Calculated properties

Task: estimate the r²SCAN+rVV10 result for AlHMe2 adsorbed on bare RuAl(110) (coverage 1.00 per nm², intact) (remark: partly dissociated, with a bond stretched by over 18%; at best metastable, as a reacted form is lower in r2SCAN+rVV10).
Answer: shortest Al(adsorbate)-Ru(surface) bond length 2.56 Å, shortest H(adsorbate)-Ru(surface) bond length 1.66 Å, largest change in Al-H bond length on adsorption 0.329 Å and largest change in Al-C bond length on adsorption 0.036 Å